At the DFT-HSE06 level, a Si dangling bond (backed by three C) with added H near the interface of nitrided SiO2 on the polar faces of 4H-SiC (0.7 Å into the 4H-SiC from interface 1, the Si face, (0001), of 4H-SiC against nitrided SiO2) (remark: one site in one model; a lower structure may be missing; this method missed its lab check) shows a passivation energy (negative if exothermic) relative to molecular H2, for EF at the 4H-SiC mid-gap of -1.59 eV.
At the DFT-HSE06 level, H-decorated In_Si near the (001) Si–SiO2 interface (3.6 Å from interface 1 on the Si side) (remark: one site in one model; not checked against measurements) shows a ΔE_pass (molecular H2 reference, EF at Si midgap, negative if exothermic) of 0.19 eV.
At the DFT-r2SCAN level, H-decorated O vacancy near the interface of amorphous Al2O3 on amorphous InGaZnO4 (in the amorphous Al2O3, 5.1 Å away from interface 2) (remark: one site in one model; includes a wider rearrangement of the stack; a lower structure may be missing; the passivant doesn't stay bonded at the defect; its depth differs with its charge; not checked against measurements) shows a passivation energy with respect to molecular H2 for EF at midgap of amorphous InGaZnO4 (exothermic < 0) of -1.24 eV.
At the DFT-HSE06 level, substitutional W on an Ga site with added H near the amorphous SiO2/amorphous InGaZnO4 interface (in the amorphous InGaZnO4, 6.1 Å away from interface 1) (remark: one site in one model; includes a wider rearrangement of the stack; an unsure charge correction; the passivant doesn't stay bonded at the defect; not checked against measurements) shows a passivation energy with respect to molecular H2 for EF at midgap of amorphous InGaZnO4 (exothermic < 0) of -1.57 eV.
According to HISS, an O vacancy with added H near the interface of amorphous HfO2 on amorphous InGaZn4O7 (0.6 Å into the amorphous InGaZn4O7 from interface 1) (remark: one site in one model; a nearby site is lower; a lower state of another sort isn't counted; includes a wider rearrangement of the stack; a lower structure may be missing; the passivant doesn't stay bonded at the defect; its depth differs with its charge; not checked against measurements) has a passivation energy with respect to molecular H2 for EF at midgap of amorphous InGaZn4O7 (exothermic < 0) of -3.18 eV.
At the DFT-HSE06 level, O vacancy with 2 added H atoms near the amorphous Al2O3/amorphous InGa3Zn2O8 interface (in the amorphous Al2O3, 0.7 Å away from interface 1) (remark: one site in one model; a lower structure may be missing; the passivant doesn't stay bonded at the defect; includes a wider rearrangement of the stack; an unsure charge correction; not checked against measurements) shows a passivation energy with respect to molecular H2 for EF at midgap of amorphous InGa3Zn2O8 (exothermic < 0) of -3.83 eV.
At the DFT-r2SCAN level, H-decorated O vacancy near the interface of amorphous HfO2 on amorphous InGa3Zn2O8 (in the amorphous HfO2, 0.1 Å away from interface 2) (remark: one site in one model; the defect moves or rebonds away from this site; a lower structure may be missing; the passivant doesn't stay bonded at the defect; a nearby site is lower; a lower state of another sort isn't counted; not checked against measurements) shows a passivation energy with respect to molecular H2 for EF at midgap of amorphous InGa3Zn2O8 (exothermic < 0) of -0.25 eV.
According to DFT-HSE06, O vacancy with 2 added H atoms near the amorphous Al2O3/amorphous InGaZn4O7 interface (in the amorphous Al2O3, 5.2 Å away from interface 1) (remark: one site in one model; a nearby site is lower; a lower state of another sort isn't counted; includes a wider rearrangement of the stack; a lower structure may be missing; the passivant doesn't stay bonded at the defect; an unsure charge correction; not checked against measurements) has a passivation energy with respect to molecular H2 for EF at midgap of amorphous InGaZn4O7 (exothermic < 0) of -2.30 eV.
At the DFT-HSE06 level, In vacancy with 2 added H atoms near the amorphous Al2O3/amorphous In3GaZn2O8 interface (in the amorphous In3GaZn2O8, 2.3 Å away from interface 1) (remark: one site in one model; the defect moves or rebonds away from this site; not checked against measurements) shows a passivation energy with respect to molecular H2 for EF at midgap of amorphous In3GaZn2O8 (exothermic < 0) of -4.88 eV.
According to DFT-HSE06, H-decorated O vacancy near the interface of amorphous HfO2 on amorphous In2O3 (in the amorphous In2O3, 1.3 Å away from interface 1) (remark: one site in one model; a nearby site is lower; a lower state of another sort isn't counted; a lower structure may be missing; the passivant doesn't stay bonded at the defect; its depth differs with its charge; not checked against measurements) has a passivation energy with respect to molecular H2 for EF at midgap of amorphous In2O3 (exothermic < 0) of -2.06 eV.